Calculations on a metal with a share of the trapped electrons at an O vacancy holding one H (charge -1; with two electrons trapped on metals) in non-crystalline In-Zn oxide of metal composition In:Zn = 1:2 with HSE06 on r²SCAN geometries (remark: such values missed their lab check; a learned potential made the glass; most sites may ionize in a larger cell; some sites include a lasting rearrangement of the glass; most sites are probably less stable than at charge +1) yield a mean abs(C_Q) of ⁶⁷Zn for 19 sites with Zn as that atom of 22.7 MHz, a minimum magnitude of the ⁶⁷Zn quadrupolar coupling constant C_Q over 19 sites where that atom is Zn of 7.0 MHz, a greatest magnitude of C_Q = e²qQ/h for ⁶⁷Zn among 19 sites where the species is Zn of 47.4 MHz, a site-to-site variation in the absolute ⁶⁷Zn quadrupole coupling constant C_Q (1σ, 19 zinc sites) of 12.6 MHz, a ⁶⁷Zn NQCC magnitude abs(C_Q), averaged over the 4 sites where it is bonded to 2 O of 43.5 MHz and a ⁶⁷Zn NQCC magnitude abs(C_Q), averaged over the 15 sites where it is bonded to 3 O of 17.1 MHz.
With LAK on r²SCAN geometries, we obtain for a metal with a share of the trapped electrons at interstitial H (charge -1; with two electrons trapped on metals) in a-InGaZnO (In:Ga:Zn = 3:1:1) (remark: such values missed their lab check; a learned potential made the glass; most sites may ionize in a larger cell; some sites aren't minima in HSE06; some sites include a lasting rearrangement of the glass; most sites are probably less stable than at charge +1) a mean abs(C_Q) of ⁶⁷Zn for 8 sites with Zn as that atom of 21.2 MHz, a minimum magnitude of the ⁶⁷Zn quadrupolar coupling constant C_Q over 8 sites where that atom is Zn of 10.5 MHz, a greatest magnitude of C_Q = e²qQ/h for ⁶⁷Zn among 8 sites where the species is Zn of 34.2 MHz and a site-to-site variation in the absolute ⁶⁷Zn quadrupole coupling constant C_Q (1σ, 8 zinc sites) of 8.1 MHz.